ordered CsGeCl1.5Br1.5 [Cm] / PBEsol / calculated minimum direct band gap 0.745 eV